Computed values

r2SCAN, for one domain at 0 K predicts that Ca2Nb2O7 [Pna21] has an abs(d_33) of 10.0 pC/N. r2SCAN, for one domain at 0 K predicts that RbBePO4 [Pna21] has an abs(d_33) of 2.5 pC/N. r2SCAN, for one domain at 0 K gives monoclinic Bi2FeScO6 [P2_1, No. 4] an abs(d_33) of 0.0 pC/N. r2SCAN+U, for one domain at 0 K predicts that hexagonal gadolinium ferrite [P6_3cm, No. 185] has an abs(d_33) of 0.9 pC/N. r2SCAN, for one domain at 0 K predicts that orthorhombic Al2CTe [Pna2_1, No. 33] has an abs(d_33) of 0.1 pC/N. r2SCAN, for one domain at 0 K predicts that orthorhombic Ba2Zn5O7 [Cmc2_1, No. 36] has an abs(d_33) of 1.8 pC/N. r2SCAN, for one domain at 0 K gives SiO2 [Fdd2] an abs(d_33) of 0.0 pC/N. r2SCAN+U, for one domain at 0 K predicts that rhombohedral samarium ferrite [R3c, No. 161] has an abs(d_33) of 47.0 pC/N. r2SCAN, for one domain at 0 K gives Zn2SiO4 [Pc] an abs(d_33) of 7.0 pC/N. r2SCAN, for one domain at 0 K gives orthorhombic ZnHfN2 [Pna2_1, No. 33] an abs(d_33) of 20.4 pC/N. r2SCAN, for one domain at 0 K predicts that orthorhombic KNa2PO4 [Pna2_1, No. 33] has an abs(d_33) of 6.0 pC/N. r2SCAN, for one domain at 0 K predicts that wurtzite lithium fluoride has an abs(d_33) of 31.3 pC/N. r2SCAN+U, for one domain at 0 K predicts that orthorhombic potassium monoferrite [Pna2_1, No. 33] has an abs(d_33) of 11.2 pC/N. r2SCAN, for one domain at 0 K predicts that Mg2ZnP2 [P3m1] has an abs(d_33) of 24.7 pC/N. r2SCAN+rVV10, for one domain at 0 K gives rhombohedral ordered NaSn0.5Ge0.5Br3 [R3, No. 146] an abs(d_33) of 49.8 pC/N. PBEsol, for one domain at 0 K predicts that rhombohedral BiGaO3 [R3c, No. 161] has an abs(d_33) of 15.7 pC/N. r2SCAN, for one domain at 0 K gives orthorhombic KSiAsTe [Pca2_1, No. 29] an abs(d_33) of 1.7 pC/N. r2SCAN, for one domain at 0 K gives orthorhombic Ba3Ti2O7 [Fmm2, No. 42] an abs(d_33) of 24.0 pC/N. r2SCAN, for one domain at 0 K predicts that trigonal Al2Ti2SnSi2O13 [P312, No. 149] has an abs(d_33) of 0.0 pC/N. r2SCAN+U, for one domain at 0 K predicts that trigonal Cr(IO3)(SeO3) [P3, No. 143] has an abs(d_33) of 35.1 pC/N. r2SCAN, for one domain at 0 K gives orthorhombic CaMgCd2O4 [Pmn2_1, No. 31] an abs(d_33) of 83.8 pC/N. PBEsol, for one domain at 0 K predicts that rhombohedral Rb6BaSnNb6O21 [R3, No. 146] has an abs(d_33) of 10.6 pC/N. r2SCAN+U, for one domain at 0 K gives trigonal NaCr(SeO3)2 [P3, No. 143] an abs(d_33) of 4.4 pC/N. r2SCAN, for one domain at 0 K predicts that rhombohedral barium tellurite [R3c, No. 161] has an abs(d_33) of 2.7 pC/N. PBEsol, for one domain at 0 K gives rhombohedral aluminum oxide hydroxide [R3m, No. 160] an abs(d_33) of 18.8 pC/N. r2SCAN, for one domain at 0 K gives monoclinic ordered CsTa0.4Nb0.6O2F2 [Cm, No. 8] an abs(d_33) of 10.9 pC/N. r2SCAN, for one domain at 0 K gives rhombohedral BaC6Te [R3c, No. 161] an abs(d_33) of 26.6 pC/N. r2SCAN, for one domain at 0 K gives CaMgMn2O4 [Pmn21] an abs(d_33) of 30.9 pC/N. r2SCAN, for one domain at 0 K predicts that K7BaHfNb7O24 [R3m] has an abs(d_33) of 8.7 pC/N. r2SCAN, for one domain at 0 K predicts that orthorhombic Mg2TaN3 [Cmc2_1, No. 36] has an abs(d_33) of 24.5 pC/N. r2SCAN, for one domain at 0 K gives orthorhombic dibarium titanate [Fmm2, No. 42] an abs(d_33) of 27.8 pC/N. r2SCAN+rVV10, for one domain at 0 K predicts that gamma-manganese monosulfide [P6_3mc, No. 186] has an abs(d_33) of 6.6 pC/N.